Computed values

When one impact of a neutral 25 eV Ar atom on amorphous SiO2 with free OH at a surface density of 1.4 groups/nm² (incident along the normal, aimed at a point 0.1 Å from the highest Si atom, on a line that passes 1.28 Å from O at the top and 1.96 Å from H 0.1 Å above the top, slab at 0 K) is calculated with r2SCAN molecular dynamics (remark: one trajectory, not a mean; a learned potential made the glass), the final kinetic energy of the remaining atoms after 163 fs is 8.19 eV, the net potential energy gained by the end of the 163 fs simulation is 11.87 eV and the energy transferred to the surrounding solid, modelled by damping, over the full 163 fs trajectory is 1.80 eV.
When a free-standing (110) slab of tetragonal (P42/nmc) HfO2 with 6 cation layers (indexing cell 3.6 Å × 3.6 Å × 5.2 Å, H2O uptake of 2 per 26 Å² per side) is calculated with r2SCAN+rVV10 (remark: not checked against measurements), the bulk energy of the parent phase with respect to monoclinic P21/c bulk is 127.8 meV per cation.
When the cleavage of adsorbed SiH2OCH(CH3)2 into adsorbed SiHOCH(CH3)2 and one H adatom on the Si-terminated (021) face of TiSi2 in the C49 structure (lattice constants ordered a < c < b) is calculated with harmonic transition-state theory on rev-vdW-DF2 (remark: this method missed its lab check on barriers), the log10 k_fwd (s⁻¹) at 200 °C is 8.3, the log10 k_fwd (s⁻¹) at 300 °C is 9.1 and the log10 k_fwd (s⁻¹) at 400 °C is 9.7.
We ran DFT-r2SCAN on a Zn atom (bonded to 4 O; to 5 O without the defect; 3.15 Å from the defect) at an O vacancy holding one H (charge -1; as H on metal; the missing O was bonded to 3 Ga; nearest metals Ga at 1.9 Å, Ga at 1.9 Å, Ga at 2.3 Å, Zn at 3.2 Å and Ga at 3.3 Å) in amorphous Ga-Zn-O with Ga:Zn = 2:1 (remark: not checked against measurements; a learned potential made the glass; metals trap two of the electrons, and in HSE06 such forms are almost never as stable as charge +1; without the cell's charged background, about 0.2 eV higher per unit of positive charge; with the core hole its sign may differ) and found that its initial-state Zn 1s core-level shift (CLS) from the mean Zn binding energy in the defect-free film is 0.20 eV and its initial-state chemical shift of the Zn 1s XPS binding energy from the same atom's defect-free value is 0.37 eV.
We ran HSE06 ΔSCF on r2SCAN geometries on a defect pair of Si on a lattice site and a H interstitial (Si_C–H_i) in C [Fd-3m, #227] (charge -1, atom: Si with 1 H at 1.39 Å and 4 C at 1.74 to 1.78 Å, part of the defect) (remark: such values missed their lab check; the frozen core may make Si's shifts 10 to 20% too large) and found that its ΔE_B(Si 2p) relative to Si_C (q = 0) is -2.26 eV.
We ran LAK on r2SCAN geometries on an O atom (bonded to 1 In, 1 Ga and 1 Zn; 3.69 Å from the defect) at interstitial H (charge -1; as a hydroxyl; nearest metals Zn at 2.5 Å, Ga at 2.6 Å, In at 2.7 Å, Zn at 2.8 Å and Ga at 3.0 Å) in underdense amorphous InGaZnO4 of density 5.53 g/cm³ (remark: such values missed their lab check; a learned potential made the glass; the structure isn't a minimum in HSE06; metals trap two of the electrons, and in HSE06 such forms are almost never as stable as charge +1; includes a lasting rearrangement of the glass) and found that its oxygen-17 quadrupolar coupling C_Q is -3.44 MHz.
We ran r2SCAN+rVV10 on MoO2Cl2 adsorbed on a full inhibitor layer of hexafluoroacetylacetone (enol) (bound by Hhfac + NH2* → C5HO2F6* + NH3; 1.7 per nm²) on amorphous Si3N4 with 4.3 NH2 and 4.3 NH per nm² (1.16 nm² cell) (remark: not checked against measurements; one patch of a glass that a learned potential made; the slab has a lower form) and found that its molecular E_ads, negative for exothermic adsorption is -0.48 eV.
We ran PBE0-D3(BJ)//ωB97X-D3(BJ) on gaseous AlMe (name: methylaluminium) and found that its first vertical ionization energy is 7.68 eV and its adiabatic ionization energy (AIE) is 7.65 eV.
When an O atom (of a hydroxyl; neighbours In at 2.21 Å (which has 5 O), In at 2.26 Å (6 O), In at 2.37 Å (6 O); H at 0.966 Å; 0.97 Å from the defect) at interstitial H (charge +1; as a hydroxyl; nearest metals Ga at 2.7 Å, In at 2.8 Å, In at 2.8 Å, In at 2.8 Å and Zn at 2.9 Å) in amorphous In-Ga-Zn-O (In:Ga:Zn = 3:1:2) is calculated with DFT-r2SCAN (remark: such values missed their lab check; a learned potential made the glass; includes a lasting rearrangement of the glass), the oxygen-17 quadrupolar coupling C_Q is -6.91 MHz and the η_Q is 0.17.
We ran rev-vdW-DF2//r2SCAN+rVV10 on the reaction O-H* + HfCl4 → O-HfCl3* + HCl (first ligand exchange) on AlN(10-10) surface terminated by one OH per top-layer Al and one H per top-layer N (slab model with a 0.93 nm² lateral cell) (remark: not checked against measurements) and found that its E_ads before reaction (negative = bound) is -2.05 eV.
When Ge–Ge bond rupture on H₂O attack in aqueous medium (germanium represented by the cluster Ge(GeH3)2F–GeH3) (neat H₂O, direct path not via an adduct, 3 added explicit H₂O) is calculated with LC-ωPBE-D3(BJ)/SMD//B3LYP-D4 (remark: this method missed its lab check), the relative Gibbs energy of the pre-reactive complex (25 °C, separated reactants as zero) is 18.1 kJ/mol, the Gibbs energy of the transition state relative to the separated reactants (Ge-O forms, Ge-Ge breaks and H transfer, 25 °C) is 165.3 kJ/mol and the ΔG of the product complex vs. separated reactants (25 °C) is 12.6 kJ/mol.
When a vacancy on the O sublattice (VO) in hafnon (HfSiO4) (charge -1, spin 1/2, about Cs symmetry, nucleus: O with 1 Si at 1.59 Å and 2 Hf at 2.02 to 2.76 Å, 2.76 Å from the atom with the most spin) is calculated with DFT-HSE06 (remark: this charge is never the stable one), the ¹⁷O principal hyperfine coupling constant (smallest in magnitude) is -11.3 MHz, the principal component of A(¹⁷O) with the second-largest magnitude is -11.3 MHz, the largest-magnitude principal value of the ¹⁷O hyperfine tensor is -16.4 MHz and the core-polarization contribution to the ¹⁷O isotropic hyperfine coupling constant is 1.05 MHz.
When the aqueous cleavage of the Si-N bond of Si(NH2)2F-NHSiH3 (a cluster model of silicon nitride) by NH3 (3 further explicit waters, etchant at 1 mol/L, associative path) is calculated with PBE0-D3(BJ)/SMD//B3LYP-D4 (remark: this method missed its lab check), the relative Gibbs energy of the pre-reactive complex (25 °C, separated reactants as zero) is 22.4 kJ/mol, the ΔG(INT1, adduct) at 25 °C relative to separated reactants is 23.6 kJ/mol, the free energy of the hydrogen-transfer transition state TS2 with respect to the isolated reactants at 25 °C is 23.6 kJ/mol, the ΔG(IM2) relative to isolated reactants (adduct, T = 25 °C) is -17.6 kJ/mol, the free energy of the Si–N bond-forming transition state TS3 relative to the isolated reactants at 25 °C is 51.1 kJ/mol and the ΔG(separated reactants → adduct IM3) at 25 °C is 32.5 kJ/mol.
When SiF3N(CH3)2 adsorbed on CoSi(100) exposing both Co and Si atoms is calculated with RPBE//rev-vdW-DF2 (remark: the same calculation in rev-vdW-DF2 missed its lab check), the binding energy to the surface (negative if bound) is 0.24 eV and the formation energy referenced to gas-phase CH4, NH3, SiH4, HF and H2 is -1.41 eV.
When Mg-Ta co-doped wurtzite AlN with 25% Mg and 12.5% Ta on the cation sites ((0001) film, equibiaxial strain -2%, one SQS realization, cell contents Al30Mg12Ta6N48) is calculated with DFT-PBEsol (remark: not checked against measurements), the √(C_33^D/ρ) is 8.05 km s⁻¹.
We ran r2SCAN on r2SCAN+rVV10 geometries on a Cl atom (in CH3AlCl; bonded to Al, and to Ru of the surface) of reacted AlMeCl2 (split into CH3AlCl (on Ru) and Cl (on Ru)) on clean Ru(0001) (areal coverage of 0.99 per square nanometer) (remark: other products may be lower) and found that its atoms-in-molecules (AIM) charge on Cl in the ground state is -0.70 e, its Bader charge on core-ionised Cl, counting the hole's positive charge is -0.10 e and its extra electrons in the adsorbate's Bader volumes with the core hole relative to the ground state (overestimate of charge transfer) is 0.57.
We ran r2SCAN on HSE06 geometries on a Cr-for-Al substitution (CrAl) in α-Al2O3 (charge 0, spin 3/2, about C3 symmetry, nucleus: Al with 6 O at 1.85 to 1.99 Å, 2.64 Å from the atom with the most spin) (remark: the isotropic part lacks core polarization) and found that its ²⁷Al isotropic hyperfine coupling constant is 0.54 MHz and its ²⁷Al dipolar hyperfine coupling b (A_∥ = a_iso + 2b) is 0.94 MHz.
We ran HSE06 ΔSCF on r2SCAN geometries on a defect pair of Si on a lattice site and a F interstitial (Si_Ge–F_i) in diamond-cubic Ge [Fd-3m, #227] (at the measured lattice, charge -1, atom: Ge with 1 Si at 2.41 Å, 3 Ge at 2.43 to 2.48 Å and 1 F at 2.74 Å, 2.4 Å from the defect) (remark: such values missed their lab check; one k-point can split like atoms by about 0.3 eV) and found that its change in germanium 2p binding energy from its perfect-crystal value is -0.41 eV.
When an O atom (bonded to 2 In and 1 Ga; 3.74 Å from the defect) at an O vacancy holding one H (charge -1; as H on metal; the missing O was bonded to 2 In and 1 Ga; nearest metals Ga at 1.5 Å, In at 2.0 Å, In at 2.4 Å, Ga at 3.0 Å and Ga at 3.4 Å) in amorphous In-Ga oxide (In:Ga = 1:2) is calculated with HSE06 on r2SCAN geometries (remark: such values missed their lab check; a learned potential made the glass; metals trap two of the electrons, and in HSE06 such forms are almost never as stable as charge +1), the oxygen-17 quadrupolar coupling C_Q is 4.09 MHz.
We ran DFT-HSE06 on a Cl interstitial (Cl_i) in In4AsP3 [P-43m, #215] (ordered alloy) (remark: a lower state may be missing; this method missed its lab check) and found that its (+1/-1) transition level above the valence band is 0.93 eV and its (+1/-1) transition level below the conduction band is 0.21 eV.
We ran DFT-r2SCAN on a defect pair of a F-for-C substitution and a vacancy on the Si sublattice (FC–VSi) in 4H-SiC (Si on h and C on k, m = 2 μB at charge +1, m = 1 μB at charge 0, q = 0 in a metastable configuration) (remark: this method missed its lab check) and found that its (+1/0) donor level above the valence band is 1.39 eV and its donor ionization energy (+1/0) is 1.22 eV.
We ran r2SCAN+rVV10//rev-vdW-DF2 on the reaction Ta(CH3)3Cl2(g) + 2 SiH3N(CH3)2(g) → TaSi2(s) + 2 CH3NCH2(g) + 3/2 H2(g) + 3 CH4(g) + 2 HCl(g) (remark: this method missed its lab check, putting depositions too far uphill) and found that its E_elec(products) − E_elec(reactants) is 0.68 eV, its thermodynamic driving force as ΔG of reaction at 200 °C, each gas at 1 bar is -2.54 eV, its thermodynamic driving force as ΔG of reaction at 300 °C, each gas at 1 bar is -3.17 eV and its thermodynamic driving force as ΔG of reaction at 400 °C, each gas at 1 bar is -3.79 eV.
We ran rev-vdW-DF2//r2SCAN+rVV10 on Si(111):H with one H on every top-layer Si atom, after uptake of 2.6 HCl per nm² (periodic surface cell, 1.15 nm² in area) (remark: a rebuilt layer, which a real surface needn't reach; r2SCAN+rVV10 missed its lab check on level shifts) and found that its vacuum potential energy step change from the unmodified surface, relative to the deep-slab potential is 0.37 eV.
When the reaction H2O → OH* + H* (dissociative adsorption) on clean Ir(111) (slab model with a 1.02 nm² lateral cell) is calculated with r2SCAN+rVV10 (remark: this method missed its lab check on barriers), the activation energy from the adsorbed state is 0.91 eV, the transition-state energy relative to the separated reactants is 0.26 eV and the backward reaction barrier is 0.45 eV.
When gaseous AlMe(NMe2)2 (name: bis(dimethylamido)(methyl)aluminium) is calculated with binary-encounter-Bethe (BEB) theory on Hartree-Fock orbitals with an ωB97M-V threshold (remark: not checked against measurements), the total electron ionization (EI) cross-section maximum is 21.4 Å² and the electron ionization (EI) cross-section peak energy is 74 eV.
When an O atom (bonded to 1 In and 3 Zn; 3.89 Å from the defect) at interstitial H (charge -1; as a hydroxyl; nearest metals Zn at 2.4 Å, Zn at 2.4 Å, Zn at 2.6 Å, Zn at 2.8 Å and Zn at 2.9 Å) in amorphous In-Zn-O with In:Zn = 1:5 is calculated with LAK on r2SCAN geometries (remark: such values missed their lab check; a learned potential made the glass; it may ionize in a larger cell; metals trap two of the electrons, and in HSE06 such forms are almost never as stable as charge +1; includes a lasting rearrangement of the glass), the oxygen-17 quadrupolar coupling C_Q is 5.19 MHz.
When polar orthorhombic (Pca21) Hf0.5Zr0.5O2 with Ce on 12.5% of the cation sites (stress-free, one quasi-random Hf14Zr14Ce4O64 cell, uniform polarization reversal with oxygen crossing the cation planes, through Pbcm) is calculated with r2SCAN+rVV10 (remark: this method missed its lab check; real films switch at far lower fields), the intrinsic coercive field for forward switching, from the steepest slope of the energy path is 14.3 MV/cm and the E_c,int from the path's maximum slope, backward direction is 14.2 MV/cm.
We ran ωB97M-V//ωB97X-D3(BJ) on gaseous VO2Cl (name: chlorodioxovanadium) and found that its ΔE_relax (cation, neutral geometry → cation geometry) is -0.47 eV and its anion relaxation energy (E_relaxed − E_neutral geometry) is -0.36 eV.
When the first transition state in the aqueous cleavage of the Si-N bond of Si(NH2)2F-NHSiH3 (a cluster model of silicon nitride) by water (helped by ethylenediamine) (3 further explicit waters, etchant at 1 mol/L, associative path; at this point: Si-O forms) is calculated with B3LYP-D4/C-PCM, the Si–N_LG distance (LG: leaving group) is 1.719 angstrom, the abs(ν_imag) is 108 cm^-1, the forming Si–O bond distance is 2.702 angstrom and the angle between the incoming and leaving groups at the reaction center is 79 deg.
When the reaction H2(g) → H* + H* (dissociative adsorption) at the two atoms of one dimer (bare As and bare As) on clean GaAs(001)-β2(2×4) (the dimer is a top one, 2.55 nm² cell) is calculated with r2SCAN+rVV10, the R_H–As (product, shorter of two bonds formed) is 1.51 angstrom and the bond length d_H–As in the reaction product (longer of two new bonds) is 1.53 angstrom.
We ran LAK on r2SCAN geometries on an O atom (bonded to 2 In and 1 Ga; 2.86 Å from the defect) at interstitial H (charge +1; as a hydroxyl; nearest metals Ga at 2.5 Å, Zn at 2.7 Å, In at 2.8 Å, Ga at 3.4 Å and Ga at 3.4 Å) in amorphous In-Ga-Zn oxide (In:Ga:Zn = 1:3:2) (remark: such values missed their lab check; a learned potential made the glass) and found that its oxygen-17 quadrupolar coupling C_Q is 5.24 MHz.
When an isolated Au atom on TiN(111) capped with a complete layer of O on the lattice sites of the next N layer is calculated with RPBE (remark: the same calculation in r2SCAN+rVV10 missed its lab check on metal adatoms; the adatom is metastable, as it's lower once it enters or rearranges the surface; an idealized termination), the atomic adsorption energy with respect to the isolated atom (negative means binding) is -0.047 eV.